Within PBEsol, orthorhombic ordered Hf0.5Zr0.5O2 (Pban, No. 50) (remark: doubtful) is found to have a hole mass (harmonic mean over directions) of 1.746 m_e.
orthorhombic ordered W0.25Mo0.75S2 (Imm2, No. 44) ([100] axis strained uniaxially by +1.5%) was studied in PBE+D3(BJ), where its hole mass (harmonic mean over directions) equals 0.677 m_e, its energy relative to the unstrained cell equals 2.476 meV/atom and its uniaxial stress, positive in tension equals 3.150 GPa.
CaCN2 (R-3m) (+1% biaxial strain in the (0001) plane) was studied in PBE, where its hole mass (harmonic mean over directions) equals 0.898 m_e, its energy relative to the unstrained cell equals 0.814 meV/atom and its mean in-plane stress, positive in tension equals 1.027 GPa.
Within PBE, SnSi3O8 (C2/m) (-3% biaxial strain in the (010) plane) is found to have a hole mass (harmonic mean over directions) of 1.304 m_e, an energy relative to the unstrained cell of 23.65 meV/atom and a mean in-plane stress, positive in tension of -14.39 GPa.
Within revTPSS, orthorhombic La3 N3 O4 Si2 (Immm, No. 71) (biaxially strained by +0.75% in the (001) plane) is found to have a hole mass (harmonic mean over directions) of 0.925 m_e.
Within LDA, TiGeO4 (P-421m) (on the lattice of SnGeO4) is found to have a hole mass (harmonic mean over directions) of 1.806 m_e.
Within LDA, BaPbZr2O6 (P4/mmm) (-4.5% uniaxial strain along [110], other dimensions held) (remark: doubtful) is found to have a hole mass (harmonic mean over directions) of 1.408 m_e and an energy relative to the unstrained cell of 29.93 meV/atom.
Within PBE, rock-salt CaS (Fm-3m) is found to have a hole mass (harmonic mean over directions) of 0.506 m_e.
Within PBE, orthorhombic Al1 B2 N3 (Cmc21, No. 36) (biaxially strained by +1.6% in the (010) plane) is found to have a hole mass (harmonic mean over directions) of 1.050 m_e, an energy relative to the unstrained cell of 6.033 meV/atom and a mean in-plane stress, positive in tension of 8.279 GPa.
Within LDA, monoclinic Ge1 Si2 (C2/m, No. 12) ([100] axis strained uniaxially by -1.5%) (remark: doubtful: the gap is so narrow that the bands may be inverted) is found to have a hole mass (harmonic mean over directions) of 0.215 m_e.
Within PBE, orthorhombic Ge1 Hf2 O6 (C222, No. 21) (at 2 gigapascals) (remark: doubtful) is found to have a hole mass (harmonic mean over directions) of 2.927 m_e.
Within r²SCAN+rVV10, orthorhombic O6 Sr2 Ti1 Zr1 (Amm2, No. 38) (remark: doubtful) is found to have a hole mass (harmonic mean over directions) of 1.371 m_e.
Within PBEsol, monoclinic ordered W0.5Mo0.5O3 (P21, No. 4) (remark: doubtful) is found to have a hole mass (harmonic mean over directions) of 1.650 m_e.
trigonal Mg2SiO4 (magnesium orthosilicate) (P-3m1, No. 164) ([0001] axis strained uniaxially by +2%) was studied in r2SCAN, where its hole mass (harmonic mean over directions) equals 3.612 m_e, its energy relative to the unstrained cell equals 4.207 meV/atom and its uniaxial stress, positive in tension equals 6.740 GPa.
Within PBEsol, monoclinic Ge1 Li1 O5 Ta1 (C2/c, No. 15) (under uniaxial strain of +2.4% in the [010] direction, other dimensions fixed) (remark: doubtful) is found to have a hole mass (harmonic mean over directions) of 3.531 m_e.
monoclinic Cd1 Mg2 O8 Zn5 (Cm, No. 8) (biaxially strained by +0.5% in the (001) plane) was studied in LDA, where its hole mass (harmonic mean over directions) equals 0.807 m_e, its energy relative to the unstrained cell equals 0.282 meV/atom and its mean in-plane stress, positive in tension equals 0.745 GPa.